{"formula": "Cu2Mg(PO4)2", "sg": "P-1, no. 2", "xc": "r2SCAN+U", "density [g/cm³]": 4.05, "energy above competing phases [meV/atom]": 23}
{"formula": "Co7Pt3", "sg": "C2/m, no. 12", "xc": "r²SCAN", "largest atomic moment [μB]": 2.15, "magnetisation [T]": 1.41, "size of the spin polarisation at Fermi level [%]": 65, "lead of parallel spins over the best other order [meV per magnetic atom]": 75}
{"formula": "CuMg2InSe4", "sg": "I-42m", "case": "temperature: 600, bands: hse06, carriers: holes, doping: 19", "xc": "strained cells' levels (r2SCAN, without spin-orbit coupling)", "holes' deformation potential [eV]": 0.9}
{"formula": "CdZn4Te5", "sg": "I-4m2, no. 119", "xc": "Boltzmann equation in r2SCAN+rVV10", "share of the lattice thermal conductivity that is tunnelling between modes at 300 K by the Boltzmann equation in r2SCAN [%]": 1.83, "ratio of the lattice thermal conductivity in r2SCAN with dispersion forces at 300 K in the best direction to that in the worst": 1.6, "lattice thermal conductivity in r2SCAN with dispersion forces at 300 K in the worst direction [W/(m K)]": 4.61, "mean width of the phonons, as a share of their frequency, in r2SCAN with dispersion forces at 300 K [%]": 1.3, "mean lattice thermal conductivity at 300 K by the Boltzmann equation in r2SCAN [W/(m K)]": 6.46}
{"formula": "(110) Ti4Fe surface", "sg": "I4/m, no. 87", "xc": "r²SCAN", "surface energy [J/m²]": 1.85}
{"formula": "SmPdGa", "sg": "Pnma, no. 62", "xc": "r²SCAN", "volume [Å³ per atom]": 20.3}
{"formula": "Ti5Nb3", "sg": "P4/mmm, no. 123", "xc": "GGA-PBEsol", "shear modulus [GPa]": 24, "Young's modulus [GPa]": 67}
{"formula": "(100) IrSbTe surface", "sg": "P213, no. 198", "xc": "r²SCAN", "surface energy [J/m²]": 1.05}
{"formula": "(11-20) Mg4HgSe5 surface", "sg": "R3m, no. 160", "xc": "r²SCAN", "surface energy [J/m²]": 0.46}
{"formula": "cinnabar (HgS)", "sg": "P3221", "xc": "strained cells' stresses (r2SCAN+rVV10)", "longitudinal modulus, as AMSET was given it [GPa]": 44}
{"formula": "Rb2SiAs2", "sg": "Ibam, no. 72", "xc": "r²SCAN", "lattice thermal conductivity along a at 300 K by the Boltzmann equation in r2SCAN [W/(m K)]": 0.81, "lattice thermal conductivity along b at 300 K by the Boltzmann equation in r2SCAN [W/(m K)]": 0.67, "lattice thermal conductivity along c at 300 K by the Boltzmann equation in r2SCAN [W/(m K)]": 2.47, "free path beyond which half of the heat is carried at 300 K by the Boltzmann equation in r2SCAN [nm]": 16.5, "mean lattice thermal conductivity with one isotope of each element at 300 K by the Boltzmann equation in r2SCAN [W/(m K)]": 1.33, "share of the heat-carrying phonons' scattering that is by four-phonon collisions at 300 K by the Boltzmann equation in r2SCAN [%]": 10.1}
{"formula": "Rb2VO3", "sg": "Cmce, no. 64", "xc": "r2SCAN+U", "lowest optical vibration [cm⁻¹]": 40}
{"formula": "NiMnIn2O6", "sg": "P21/c, no. 14", "xc": "HSE", "formation energy [eV per atom]": -1.57}
{"formula": "forsterite (Mg2SiO4)", "sg": "Pnma", "experiment": "density = 3.22 g/cm³ (olivine)", "xc": "r2SCAN+U", "density [g/cm³]": 3.23, "energy above competing phases [meV/atom]": -28}
{"formula": "CrCo6Ga5", "sg": "Cmmm, no. 65", "xc": "r²SCAN", "calculated band gap [eV]": 0.00}
{"formula": "NbWNi6", "sg": "P4/mmm, no. 123", "xc": "r²SCAN", "formation energy [eV per atom]": -0.16}
{"formula": "nitrous oxide", "sg": "Pnma, no. 62", "xc": "rev-vdW-DF2", "remark": "with a line 89% as strong at 144 cm⁻¹", "frequency of the strongest Raman line [cm⁻¹]": 108.2}
{"formula": "(100) rocksalt strontium telluride surface", "sg": "Fm-3m, no. 225", "xc": "r2SCAN+rVV10", "ionization energy [eV]": 4.73}
{"formula": "NaAlP2S6", "sg": "Fdd2", "xc": "r2SCAN+rVV10", "magnetic moment [μB per atom]": 0.00}
{"formula": "(116) Li2MgGeTe4 surface", "sg": "I-42m, no. 121", "xc": "r²SCAN", "remark": "perhaps lowered by a distortion", "surface energy [J/m²]": 0.36}
{"formula": "baddeleyite-type NbON", "sg": "P21/c", "xc": "DD-RSH-CAM with spin-orbit coupling", "calculated excess of the least direct gap over the band gap by DD-RSH-CAM [eV]": 0.14}
{"formula": "Cu2HgSiTe2Se2", "sg": "Fmm2, no. 42", "xc": "r2SCANh", "calculated least direct gap [eV]": 0.83, "density [g/cm³]": 6.34, "energy above competing phases [meV/atom]": 29}
{"formula": "Sc3InO", "sg": "Pm-3m", "xc": "r2SCAN+rVV10, at 300 K with vibrations", "volume at 300 K with vibrations by r2SCAN [Å³ per atom]": 17.49}
{"formula": "AlSiP", "sg": "R3m, no. 160", "xc": "PBEsol, with HSE06's band energies", "size of the Seebeck coefficient with 10¹⁸ electrons per cm³, by that model [μV/K]": 540, "electrons' density-of-states mass on HSE06's bands [mₑ]": 1.72, "weighted electron mobility, the mobility times the density-of-states mass to the power 3/2 [cm²/(V s)]": 520}